Computed values

[GGA-PBE] chalcopyrite silver indium diselenide (110) surface, t_film = 10.9 Å: ionization potential (IP) = 5.61 eV
[GGA-PBE] B2 NiAl (space group Pm-3m), (110) surface, 6.1 Å film: average nearest-neighbor distance ⟨dNN⟩ = 2.463 angstrom, distance between the top and bottom atomic planes of the slab = 4.269 angstrom, minimum nearest-neighbour distance = 2.416 angstrom